DFT results

Within rMS-RPBEl, the neutral Al vacancy (next to 6 Al, 2 Nb and 4 Ti) in orthorhombic Ti₃Nb₃Al₁₀ (Cmmm) (32-atom simulation cell) is found to have a density of states within about 0.4 eV of the Fermi level of 0.568 states/eV per atom.